Ti6FeNi5 in P2/m by r²SCAN → magnetisation 0.12 T, spin polarisation at Fermi level 26 %
AgPt2Mg2Sc5 in P4/mbm by r²SCAN → permittivity at 633 nm (ε1) -2.3, permittivity at 633 nm (ε2) 15
CuRhFe in P4/nmm by r²SCAN → mean Bader basin volume (Fe) 10.9 Å³, mean Bader basin volume (Rh) 15.9 Å³, mean Bader basin volume (Cu) 11.1 Å³
V2CuAgO6 in C2/c by r²SCAN → electron density of states mass 3.9 m_e, effective density of conduction states at 300 K 2e+20 per cm³, distance to the next conduction band 0.07 eV, hole mass 12 m_e, hole density of states mass 13 m_e, effective density of valence states at 300 K 1.2e+21 per cm³
PtTi10Sb5 in I422 by r²SCAN → formation energy -0.6 eV per atom
La3Pd in Cmcm by r²SCAN → net magnetic moment 0.0 μB per atom
LaRh2Al9 in P6/mmm by r²SCAN → electrons per atom (filled shells, La 5d) 2.0, band centre from the Fermi level (filled shells, La 5d) -2.59 eV, electrons per atom (filled shells, La 4f) 0.2, band centre from the Fermi level (filled shells, La 4f) -1.61 eV, electrons per atom (filled shells, Rh 4d) 8.5, band centre from the Fermi level (filled shells, Rh 4d) -4.32 eV
NH2TeF5 in P21 by r2SCAN+rVV10 → field gradient Vzz (N) -8.90 ×10²¹ V/m², field gradient's asymmetry (N) 0.53, quadrupole coupling size (N) 4.40 MHz, highest NQR line (N) 3.88 MHz, field gradient Vzz (Te) -23.2 ×10²¹ V/m², field gradient's asymmetry (Te) 0.27
GdLaO3 in Pnma by r2SCAN shifted to the HSE06 gap → refractive index at 589 nm (along a) 2.04, refractive index at 589 nm (along b) 2.00, refractive index at 589 nm (along c) 2.06
CuNi15Ti4 in P4/mmm by r²SCAN → nearest neighbours (Ni–Cu) 2.48 Å, nearest neighbours (Ni–Ni) 2.48 Å, nearest neighbours (Ti–Ni) 2.49 Å
Ga7Pd5La in Imm2 by r²SCAN → interband ε2 (3 eV) 12, interband ε2 (5 eV) 8.7
PtMoHf2 in P4/mmm by r²SCAN → formation energy -0.7 eV per atom
CuNi3FeLa in P-6m2 by r²SCAN → magnetisation 0.49 T, spin polarisation at Fermi level -38 %
Ag2SiS3 in Cc by r²SCAN → gap slope with pressure 60.7 meV/GPa, calculated gap slope with log volume -3.40 eV, calculated least direct gap slope with log volume -4.06 eV, hydrostatic bulk modulus 56.0 GPa
BiBaLiS3 in Pnma by r²SCAN → formation energy -1.4 eV per atom
Np3TlCs3Se8 in R-3m by r2SCAN+rVV10 → electrons per atom (filled shells, Np 5f) 4.0, band centre from the valence band top (filled shells, Np 5f) -1.02 eV, electrons per atom (filled shells, Se 4p) 4.6, band centre from the valence band top (filled shells, Se 4p) -2.34 eV